## clinoenstatite (MgSiO$_3$), (010) surface plane, a half layer of O termination above MgO, from the bulk band edges
DFT (r2SCAN) results
conduction band minimum below the vacuum level: 2.03 eV